compound	space group	lab value	method	formation energy [eV/atom]
Ta-Nb-Ru-Pt compound Ta2NbRuPt2	No. 51	-	DFT-r2SCAN	-0.5
Ba2Ni3Fe8Sb2O22	C2/m	-	r²SCAN+U	-1.8
potassium zinc scandium fluoride KZnScF6	No. 74	-	DFT-r2SCAN	-3.4
CaSO3	P21/m	CaSO3 (phase not stated): formation enthalpy -1156 kJ/mol (298 K)	DFT-r2SCAN	-2.3